First-principles data

| compound | symmetry | theory | remark | result |
|---|---|---|---|---|
| tetragonal Ni₂Co₂LaB₄ | #81 | r2SCAN meta-GGA | - | site magnetic moment (max.) 0.88 μB; saturation magnetization 0.00 T; magnitude of the spin polarization at the Fermi level 0.0 %; ferromagnetic stabilization energy relative to the lowest competing magnetic order -6 meV per magnetic atom |
| orthorhombic Al₈MnTi₄ | #65 | r2SCAN meta-GGA | - | site magnetic moment (max.) 2.42 μB; saturation magnetization 0.11 T; magnitude of the spin polarization at the Fermi level 13 %; ferromagnetic stabilization energy relative to the lowest competing magnetic order 4.2 meV per magnetic atom |
| Cr2XeF10 | P-1 | r2SCAN+U+rVV10 | the magnetic order is undecided | site magnetic moment (max.) 1.57 μB; saturation magnetization 0.12 T; ferromagnetic stabilization energy relative to the lowest competing magnetic order -1 meV per magnetic atom |
| cubic CuPtRhFe | #216 | r2SCAN meta-GGA | - | site magnetic moment (max.) 3.40 μB; saturation magnetization 0.97 T; magnitude of the spin polarization at the Fermi level 22 %; ferromagnetic stabilization energy relative to the lowest competing magnetic order 218.9 meV per magnetic atom |
| rhombohedral Eu₃O₃Br₂ | #166 | DFT (PBE) | - | site magnetic moment (max.) 6.24 μB; saturation magnetization 1.26 T; magnitude of the spin polarization at the Fermi level 100 %; ferromagnetic stabilization energy relative to the lowest competing magnetic order 1 meV per magnetic atom |
| tetragonal FeLiRbTe₂ | #119 | r2SCAN meta-GGA | - | site magnetic moment (max.) 3.34 μB; saturation magnetization 0.00 T; ferromagnetic stabilization energy relative to the lowest competing magnetic order -182 meV per magnetic atom |
| CuFeCl6 | P2/c | r2SCAN+U | - | site magnetic moment (max.) 3.85 μB; saturation magnetization 0.00 T; ferromagnetic stabilization energy relative to the lowest competing magnetic order -2 meV per magnetic atom |
| tetragonal CoLi₂O₂ | #119 | r2SCAN+rVV10 | - | site magnetic moment (max.) 2.37 μB; saturation magnetization 0.37 T; ferromagnetic stabilization energy relative to the lowest competing magnetic order -106 meV per magnetic atom |
| monoclinic potassium hexafluorocobaltate(III) | #15 | r2SCAN+U | the magnetic order is undecided | site magnetic moment (max.) 3.15 μB; saturation magnetization 0.00 T; ferromagnetic stabilization energy relative to the lowest competing magnetic order 0.0 meV per magnetic atom |
| orthorhombic AlFeTi | #63 | DFT (PBE) | - | site magnetic moment (max.) 1.50 μB; saturation magnetization 0.25 T; magnitude of the spin polarization at the Fermi level 4 %; ferromagnetic stabilization energy relative to the lowest competing magnetic order 16 meV per magnetic atom |
| tetragonal Ta₄UN₄ | #87 | r2SCAN meta-GGA | - | site magnetic moment (max.) 1.69 μB; saturation magnetization 0.00 T; magnitude of the spin polarization at the Fermi level 0.0 % |
| cubic CrSbS | #198 | r2SCAN+rVV10 | - | site magnetic moment (max.) 2.89 μB; saturation magnetization 0.59 T; ferromagnetic stabilization energy relative to the lowest competing magnetic order 39 meV per magnetic atom |
| orthorhombic ReRbN₃Cl₅ | #71 | r2SCAN+rVV10 | - | site magnetic moment (max.) 1.00 μB; saturation magnetization 0.00 T; ferromagnetic stabilization energy relative to the lowest competing magnetic order -137 meV per magnetic atom |
| monoclinic FeMn₂Sr₈N₈ | #12 | r2SCAN meta-GGA | - | site magnetic moment (max.) 2.50 μB; saturation magnetization 0.00 T; magnitude of the spin polarization at the Fermi level 0.0 %; ferromagnetic stabilization energy relative to the lowest competing magnetic order -4 meV per magnetic atom |
| triclinic Co₄Rb₃O₈ | #1 | r2SCAN+U | - | site magnetic moment (max.) 2.88 μB; saturation magnetization 0.05 T; ferromagnetic stabilization energy relative to the lowest competing magnetic order -338.2 meV per magnetic atom |
| trigonal MnZnS₂ | #156 | HSE06+D3 | - | site magnetic moment (max.) 4.22 μB; saturation magnetization 0.00 T; ferromagnetic stabilization energy relative to the lowest competing magnetic order -101 meV per magnetic atom |